Calculated properties

compound & space group & system & method & result \\
\hline
RbNaGa2Te4 (rubidium sodium gallium telluride) & C222, No. 21 & - & HSEsol & calculated band-gap energy 1.0 eV \\
CsY2CuSe4 & Cmcm & - & hybrid DFT (HSE06) & calculated minimum direct band gap 1.92 eV \\
Ba2OTe2 & Immm, No. 71 & - & DFT (PBE) & mean atomic volume 34 Å^3/atom \\
Rb5K5Cd3O8 (rubidium potassium cadmium oxide) & Cm, No. 8 & - & DFT (r2SCAN) & ΔHf -1.2 eV/atom \\
BaEuBe2Si2 (barium europium beryllium silicide) & P-3m1, No. 164 & - & DFT (r2SCAN) & magnetic moment 0.0 μB per atom \\
Tl3VSe2S2 & Fmm2, No. 42 & - & r²SCAN+rVV10 & magnetic moment 0.0 μB per atom \\
UNb2B4 (uranium niobium boride) & Immm, No. 71 & - & DFT (r2SCAN) & mean atomic volume 12 Å^3/atom \\
Cs2MnO2 (cesium manganese oxide) & I4/mmm, No. 139 & transition: Néel & r²SCAN+rVV10 fit to orders, mean field & Néel temperature in the mean-field approximation from a fit to the energies of magnetic configurations 287 K \\
FeOsO4 (iron osmium oxide) & Pnc2, No. 30 & - & r²SCAN+U & ferromagnetic stabilization energy relative to the lowest competing magnetic order -90 meV per magnetic atom \\
K2NiHgH6 (potassium nickel mercury hydride) & Fm-3m, No. 225 & - & r²SCAN+rVV10 & bulk modulus K 23 GPa \\
Li2HgO2 (lithium mercury oxide) & I4/mmm, No. 139 & - & DFT (r2SCAN) & volumetric mass density 5.86 g/cm3; formation energy ΔEcp relative to the most competing phases -128 meV/atom; cohesive energy (E_coh) 3.34 eV/atom \\
Mn2FeCoSb4 & P2/m & - & DFT (PBE) & calculated band-gap energy 0.0 eV \\